{"compound": "tetragonal Ag12InSn3", "space_group": "P4/mmm, no. 123", "system": "neutral vacancy on the Ag sublattice (VAg) (site 3 of 5), relative to the pure elements, supercell of 32 atoms", "method": "DFT-r2SCAN", "E_form [eV]": 0.6}